CaPbO2S (P4mm) / DFT (PBEsol) / formation energy -1.55 eV/atom
tetragonal YFe2GeSi (I4mm, tetragonal) / r2SCAN meta-GGA (remark: doubtful: it relaxed to a cell whose proportions differ from the given one's by over 8%) / volume 16.1 Å³/atom
rhombohedral Cs3InCl6 (R-3, rhombohedral) / HSE06 hybrid DFT / volume 38.0 Å³/atom
trigonal MgCd3SeTe3 (P3m1, trigonal), -1.5% axial strain in the [11-20] direction / DFT (PBEsol) / energy relative to the unstrained cell 0.873 meV/atom / uniaxial stress, positive in tension -0.576 GPa
orthorhombic WVSiGe (Pmm2, orthorhombic) / HSE06 hybrid DFT (remark: doubtful: it includes the strain energy of another functional's geometry) / formation energy -0.06 eV/atom
rhombohedral Zr3N2 (R-3m, rhombohedral), at 1.5 gigapascals / r2SCAN+SOC (remark: doubtful: the average over energy may be far from the value at the Fermi level itself, and can even change the other way) / density of states within about 0.2 eV of the Fermi level 0.425 states/eV per atom
tetragonal Ta4AlGe (I422, tetragonal) / r2SCAN meta-GGA / resistivity at 300 K 53.3 μΩ cm
WHfVO6 (P2) / MACE-MPA-0 (machine-learned potential) (remark: doubtful: it relaxed to a cell whose proportions differ from the given one's by over 8%) / lowest optical phonon at the zone centre (negative if imaginary) 58.33 cm⁻¹
tetragonal In4NPSbAs (I-4, tetragonal) / DFT (PBEsol) / volume 24.9 Å³/atom
cubic Ti6Ga2BC (Fm-3m, cubic) / PET-MAD-S 1.6 (machine-learned potential) / bulk modulus 144 GPa
Sr3Bi2Se6 (R-3m), -1.5% uniaxial strain along [1-100], other dimensions held / MACE-MPA-0+D3(BJ) (machine-learned potential) / lowest optical phonon at the zone centre (negative if imaginary) 27.28 cm⁻¹
Mo2GaC MAX phase (P6_3/mmc, hexagonal) / r2SCAN meta-GGA / formation energy -0.15 eV/atom
tetragonal LaAgOSe (P4/nmm, tetragonal), +1% axial strain in the [001] direction / HSE06 hybrid DFT / volume 20.2 Å³/atom
K2HgBr3Cl (Cm) / HSE06 hybrid DFT / volume 34.0 Å³/atom
γ-magnesium silver antimonide / DFT-LDA / density of states within about 0.4 eV of the Fermi level 0.154 states/eV per atom
orthorhombic TiRuW2N4 (Pmm2, orthorhombic) / DFT (PBEsol) / volume 10.0 Å³/atom